Computed values

r2SCAN+rVV10 run on InAlN2 in Cm finished: density = 5.54 g/cm3, formation energy ΔE_cp relative to the most competing phases = 58 meV atom⁻¹, E_coh = 4.85 eV atom⁻¹
r2SCAN+rVV10 run on monoclinic gallium(II) selenide in C2/m, no. 12 finished: ΔH_f = -0.7 eV atom⁻¹ [measured: GaSe (phase not stated): formation enthalpy = -145 kJ/mol (single crystal, 298.15 K, combustion and synthesis calorimetry)]